Crystal & Symmetry & System & Method & Remark & Result \\
\hline
cubic nickel monoaluminide & #221 & I interstitial defect, I at its most stable position, relative to I2 gas & RPBE on rescaled r2SCAN geometries & not checked against measurements; the lowest interstitial has a host atom off its site, which may take a high barrier to reach; the small cell strains the interstitial, raising its energy & E$_{sol}$ (no ZPE) 9.12 eV; zero-point-corrected dissolution energy (zero-point term from r²SCAN) 9.14 eV \\
the aqueous conversion of [Ce(HO2)(O2)(H2O)5]⁺ (roughly capped square antiprismatic, singlet, ligand bound by 3 O and 1 OH, protonated at coordinated O) to [Ce(HO2)(O2)(H2O)3]⁺ (capped trigonal prismatic, singlet, ligand bound by 3 O and 1 OH, protonated at coordinated O) & - & balanced by liquid water; ligand, in any protonation state: peroxide & ωB97M-V/SMD//B3LYP-D4 with no outer waters & not checked against measurements & standard ΔG at 25 °C 6.2 kJ mol⁻¹ \\
a-InGaZnO (In:Ga:Zn = 2:1:2) & - & O atom (bonded to 2 In and 1 Zn; 3.21 Å from the defect) at an O vacancy with one H 2.2 Å away (charge -1; as H on metal; the missing O was bonded to 3 In and 1 Ga; the metals nearest to the vacant site are Ga at 1.6 Å, In at 2.2 Å, In at 2.5 Å, In at 2.5 Å and Ga at 3.4 Å) & HSE06 on r2SCAN geometries & such values missed their lab check; a learned potential made the glass; it may ionize in a larger cell; metals trap two of the electrons, and in HSE06 such forms are almost never as stable as charge +1 & ¹⁷O quadrupolar coupling constant C_Q 4.73 MHz \\
N vacancy close to the SiO$_{2}$/GaN interface for the two polar orientations of GaN & - & d = 5.9 Å from interface 2 into GaN, (000-1) N-face of GaN abutting SiO$_{2}$, NN: 4 Ga & TASK & one site in one model; the same calculation in HSE06 missed its lab check & +1/0 trap level above the GaN valence band edge 2.48 eV; 0/-1 trap level above the GaN valence band edge 2.54 eV \\
an extra Ag atom in borosilicate glass with four B to 15 Si & - & charge 0, mean over cells & DD-PBE0 on r2SCAN geometries & not checked against measurements; the glass is a bond-switching model & energy barrier to migrate 10 Å from the most stable site 0.58 eV \\
gaseous SiH3(NSi2H6) & - & name: trisilylamine (TSA) & binary-encounter-Bethe (BEB) theory on G0W0 levels//ωB97X-D3(BJ) & not checked against measurements & total EI cross section (12 eV) 0.236 Å²; total EI cross section (15 eV) 2.05 Å²; total EI cross section (20 eV) 5.93 Å²; total EI cross section (30 eV) 11.2 Å²; total EI cross section (50 eV) 14.6 Å²; total EI cross section (70 eV) 14.9 Å² \\
orthorhombic rhodium monosilicide & #62 & Rh-site Be & r2SCAN & - & Be magnetic moment 0 μB; relaxation volume -1.7 Å³; minimum Be-Si distance 2.40 Å; minimum Be-Rh distance 2.69 Å \\
trigonal niobium subnitride & #162 & In diffusion by exchange with a vacancy, substitutional on the Nb site, paired with V_Nb & optB86b-vdW on r2SCAN geometries & not checked against measurements & solute–vacancy binding energy (positive = attractive) 0.38 eV \\
the aqueous conversion of [VO(C4H4O6)(H2O)3] (distorted octahedral, doublet, ligand bound by 1 alcohol O and 1 carboxyl O, protonated at alcohol O and carboxyl O) to [VO(C4H4O6)(H2O)2] (square pyramidal, doublet, ligand bound by 1 alcohol O and 1 carboxyl O, protonated at alcohol O and carboxyl O) & - & balanced by liquid water; ligand, in any protonation state: L-tartrate & ωB97M-V/SMD//B3LYP-D4 with no outer waters & not checked against measurements & standard ΔG at 25 °C -3.7 kJ mol⁻¹ \\
a-InGaZnO (In:Ga:Zn = 2:1:3) & - & Zn atom (bonded to 4 O; 3.94 Å from the defect) at an O vacancy (charge 0; the missing O was bonded to 3 In; nearest metals In at 1.9 Å, In at 2.0 Å, In at 2.6 Å, Ga at 2.7 Å and Ga at 3.2 Å) & r2SCAN & not checked against measurements; a learned potential made the glass; with the core hole its sign may differ & initial-state Zn 1s core-level binding energy shift relative to the Zn average in the defect-free film -0.03 eV; initial-state Zn 1s core-level binding energy shift relative to the same atom in the defect-free structure -0.03 eV \\
Zn interstitial in a-Si$_{2}$N$_{2}$O & - & mean over the most stable site of each cell & r2SCAN & not checked against measurements; a learned potential made the glass; the guest binds to a flaw of the glass in some cells & (2+/0) thermodynamic transition level above the valence band edge 1.08 eV \\
Pb2ZrTiO6 & R3m & Rh on Pb's site, on the 3a site with 9 O neighbours at a mean 2.77 Å & r2SCAN & - & r$_{min}$(Rh–O), charge state q = 0 2.06 Å; off-centre displacement of the Rh atom at charge 0 1.68 Å; r$_{min}$(Rh–O), charge state q = -1 2.08 Å; off-centre displacement of the Rh atom at charge -1 1.57 Å \\
monoclinic hafnium dioxide & #14 & In–H defect pair (In$_\text{Hf}$–H$_\text{i}$), ground-state configuration in each charge state & HSE06 & not checked against measurements & Ω$_{rel}$ at q = 0 4.0 Å³; dE_f/dε for biaxial strain in the (001) plane, tension positive, q = 0 -82 meV/%; slope of defect formation energy vs. axial tensile strain, uniaxial stress in the [100] direction, q = 0 -35 meV/% \\
amorphous In-Ga-Zn oxide (In:Ga:Zn = 1:4:1) & - & Ga atom (bonded to 5 O and 1 H; to 5 O without the defect; 1.83 Å from the defect) at interstitial H (charge -1; as H on metal; nearest metals Zn at 1.6 Å, Ga at 1.8 Å, Ga at 2.4 Å, Ga at 2.8 Å and Ga at 2.9 Å) & LAK on r2SCAN geometries & such values missed their lab check; a learned potential made the glass; usually not the lowest form at this charge; includes a lasting rearrangement of the glass & ⁷¹Ga quadrupole coupling constant (C_Q) -11.2 MHz \\
Si(SiH$_{3}$)$_{3}$-Br + HF$_{2}$⁻ (Si-Br cleavage in water, cluster model of halogen-etched Si) & - & plus 2 explicit H2O, etchant conc. 1 M, proceeding associatively & LC-ωPBE-D3(BJ)/SMD//B3LYP-D4 & this method missed its lab check & reactant-complex free energy at 25 °C, referenced to the free reactants 17.9 kJ mol⁻¹; ΔG(separated reactants → intermediate adduct) at 25 °C -9.9 kJ mol⁻¹; Gibbs energy ΔG of the post-reactive complex relative to the reactants at infinite separation (25 °C) -23.5 kJ mol⁻¹ \\
reaction SiH3Cl* → SiH3* + Cl* on Si-terminated IrSi(011) (axes b < a < c) precovered with 4.4 PF3 per nm² & - & simulation cell of 1.57 nm² in the surface plane & r2SCAN+rVV10//rev-vdW-DF2 & not checked against measurements; an adsorbed state may be short-lived & Δ$_{r}$E for separately adsorbed species -0.98 eV \\
layered hexagonal (flat-constrained) Al$_{0.75}$Sc$_{0.25}$N anion-doped with O on 6.25% of anion sites and charge-compensated by vacancies on 2.08% of cation sites & - & Al$_{35}$Sc$_{12}$N$_{45}$O$_{3}$ SQS supercell, one configuration, coherent with wurtzite (0001) at -1% biaxial strain & HSE06 on r2SCAN+rVV10 geometries & not checked against measurements & VBM relative to the wurtzite film's VBM (anion-aligned) 1.16 eV; anion-aligned CBM shift from the wurtzite film -0.41 eV \\
amorphous gallium zinc oxide with an atomic Ga:Zn ratio of 2:1 & - & O atom (of a hydroxyl; neighbours Ga at 1.89 Å (which has 4 O), Zn at 2.15 Å (4 O), Zn at 2.15 Å (5 O); H at 0.977 Å; 0.98 Å from the defect) at interstitial H (charge +1; as a hydroxyl; nearest metals Ga at 2.3 Å, Zn at 2.6 Å, Zn at 2.6 Å, Ga at 3.1 Å and Zn at 3.1 Å) & r2SCAN with a full core hole & such values missed their lab check; a learned potential made the glass & O K-edge absorption onset shift relative to the same atom without the defect 1.95 eV; O K-edge XANES centroid shift (same atom, with defect minus without) 0.55 eV \\
hexagonal elemental ruthenium & #194 & adsorbed I* on the (0001) facet, I in a mid-terrace hcp site, bound to 3 terrace Ru atoms, one I per 8.1 Å of step, close-packed A step (square microfacet), unreconstructed vicinal (01-19) surface, alternating A and B steps, mean terrace width 10.5 Å & r2SCAN+rVV10 on rescaled PBEsol geometries & not checked against measurements & energy relative to the most stable terrace site 0.06 eV \\
protonolysis reaction RuOF$_{4}$(g) + HCOOH(g) → RuO(HCOO)F$_{3}$(g) + HF(g) & - & - & transition-state theory with Eckart tunneling on PBE0-D3(BJ)//ωB97X-D3(BJ) (ωB97X-V for some structures) & the same calculation in ωB97M-V missed its lab check on rates; overstated, as the saddle lies below the reactants & log10 k$_{HPL}$ at 100 °C (k in cm³/molecule/s) -11.9; log10 k$_{HPL}$ at 200 °C (k in cm³/molecule/s) -12.4; log10 k$_{HPL}$ at 300 °C (k in cm³/molecule/s) -12.7; log10 k$_{HPL}$ at 400 °C (k in cm³/molecule/s) -12.8 \\
2H-WSe$_{2}$:Sb (P63/mmc, 6.25% Se-site substitution, [Sb] = 2.0×10²¹ cm⁻³) & - & layered bulk, neutral dopants in a periodic supercell, undoped r2SCAN+rVV10 lattice parameters, without SOC & r2SCAN on r2SCAN+rVV10 geometries & not checked against measurements & dopant-induced VB edge shift (host-core reference) 0.124 eV; unfolded spectral weight of the valence band maximum 95 %; percentage contribution of antimony to the valence band maximum (VBM) 5.3 %; VBM spin splitting (minority − majority) 0.032 eV; doping-induced conduction band edge shift (aligned at the host cores) 0.029 eV; retained spectral weight at the conduction band minimum (CBM) 96 % \\
antimony solute at the Σ3[1-10](112) symmetrical tilt grain boundary in body-centered cubic molybdenum & - & one impurity atom per 0.73 nm² & PBEsol & the same calculation in r2SCAN missed its lab check & min E$_{seg}$ vs. substitutional solute in bulk Mo (E$_{seg}$ < 0: segregation favored) -0.30 eV \\
intermediate in the aqueous oxidation of the Ge-Ge bond of Ge(OGeH3)(GeH3)2-GeH3 (a cluster model of germanium under its native oxide) by HO2⁻ & - & 3 further explicit waters, etchant at 1 mol/L, multistep oxidation; at this point: adduct & ωB97M-V/SMD//B3LYP-D4 & - & Ge(central)–Ge(leaving) Wiberg index 0.95; partial charge on the central Ge from IAO population analysis 0.45 e; IAO charge on the leaving Ge 0.26 e \\
H-terminated Si(001)-(2×1) with rebonded SB steps & - & reaction SiH3(g) + H* → SiH4(g) (abstraction by a radical) at a surface Si atom that is rebonded to a step, 4.73 nm² slab cell & transition-state theory on HSE06-D3(BJ)//r2SCAN+rVV10 with a ωB97M-V cluster correction & r2SCAN+rVV10 missed its lab check on barriers; a barrierless path may exist & log10(rate/s⁻¹) per free site from the gas at 1 Torr, 400 °C 4.5; log10(rate/s⁻¹) per free site from the gas at 1 Torr, 600 °C 4.6; log10(rate/s⁻¹) per free site from the gas at 1 Torr, 800 °C 4.6; log10(rate/s⁻¹) per free site from the gas at 1 Torr, 1000 °C 4.7 \\
pristine (101) facet of anatase TiO$_{2}$ & - & surface Ti atom (bonded to 5 O, and to S of the adsorbate; 0.8 Å below the adsorbate-free surface's top heavy atom) beside intact adsorbed thiophene, adsorbate coverage of 0.86 per nm² & r2SCAN on r2SCAN+rVV10 geometries & - & initial-state Bader charge of Ti (no core hole) 2.26 e \\
α-quartz silicon(IV) oxide & - & Hf–S defect pair (Hf$_\text{Si}$–S$_\text{O}$), ground-state configuration in each charge state & DD-r2SCAN & not checked against measurements & minimum principal component of the elastic dipole tensor for q = 0 (positive = expansive) 2.7 eV; intermediate eigenvalue of the elastic dipole tensor in charge state 0 (positive for lattice expansion) 8.9 eV; P$_{1}$ in the 0 charge state (elastic dipole principal values ordered P$_{1}$ ≥ P$_{2}$ ≥ P$_{3}$, positive for dilatation of the crystal) 17.1 eV \\
OH adsorbed on Rh(111) precovered with 11.9 F per nm² & - & 1.01 nm² cell & rev-vdW-DF2 & - & Bader charge on the adsorbate (net) -0.22 e; ΔΦ$_{ads}$ -0.05 eV; highest adsorbate normal-mode frequency (harmonic approximation) 2733 cm-1 \\
bare AlN(10-10) & - & ordered monolayer of the carboxylic acid C12H25NO2 (R-COOH → RCOO* + H*, R = 11-aminoundecyl, H* on a surface anion), 3.24 molecules per nm², 1 per cell & BEEF-vdW on rev-vdW-DF2 geometries & this kind of calculation missed its lab check; such changes were mostly too negative & ΔWF upon coating (vacuum-level offset, band bending not included) -2.12 eV \\
sixth intermediate in the aqueous cleavage of the Si-N bond of Si(NH2)2-NH in the ring Si(NH2)2NH(SiH2NH)3 (a cluster model of silicon nitride) by water (helped by H3PO4) & - & 3 further explicit waters, etchant at 1 mol/L, associative path; at this point: adduct & ωB97M-V/SMD//B3LYP-D4 & - & Wiberg bond order (WBO) of the silicon–nitrogen bond to the leaving group 0.55; partial charge on the central Si from IAO population analysis 1.74 e; IAO charge on the leaving N -0.97 e; WBI of the newly formed Si–O bond 0.80 \\
tetragonal hafnium(IV) silicate & #141 & F–Ti defect pair (F$_\text{O}$–Ti$_\text{Hf}$), ground-state configuration in each charge state & HSE06 & the supercell may bias an open shell's anisotropy; not checked against measurements & biaxial strain coefficient of the formation energy ((001) plane, tensile strain positive) in charge state -1, Fermi energy at the valence-band maximum -126 meV/%; strain sensitivity of the defect formation energy under [100] uniaxial tensile stress, signed minimum over orientations (q = -1, Fermi level at VBM) -94 meV/%; strain coefficient of the formation energy (tension positive) for uniaxial loading along [100] with free lateral relaxation, most positive over orientations, charge -1, Fermi level at E$_{V}$ -25 meV/% \\
4H-carborundum & - & Si-site Mg, 4H polytype, charge 0, C3v symmetry, local vibrational mode: the 3rd highest of 3, mostly of atoms other than the defect's Mg, degenerate, in a phonon gap & r2SCAN & - & fraction of the mode's kinetic energy on a C atom 2.13 Å from the defect's Mg atom 0.58; fractional contribution to the mode kinetic energy from a Si atom in the neighbourhood of the defect 0.06; proportion of the vibrational mode's kinetic energy localised on the magnesium of the defect 0.03 \\
dissociation of adsorbed Al(CH$_{3}$)$_{2}$F into Al(CH$_{3}$)$_{2}$* and F* on Al-terminated ZrAl$_{3}$(110) (D0₂₃ structure) & - & - & rev-vdW-DF2 & this method missed its lab check & activation energy (E$_{a}$) relative to the adsorbed reactant state 0.48 eV; TS energy vs. gas-phase reactant -1.05 eV \\